First-principles data

Calculations on Ga1 K1 O2 (space group Pna21) (temperature: 300, mass of: K, mass: 85.5) with Boltzmann equation in PET-MAD, on a structure that the potential relaxed and DFT didn't, with K's mass set to 85.5 yield a proportion of lattice thermal conductivity due to intermode tunnelling at 300 K (Boltzmann transport, ML interatomic potential, modified mass for one element) of 38 %, a four-phonon scattering fraction for heat-carrying phonons at 300 K (BTE, MLIP, one element's mass changed) of 15 % and a phonon mean free path at 50% cumulative lattice thermal conductivity at 300 K (BTE, machine-learning potential, one element's mass changed) of 2.0 nm.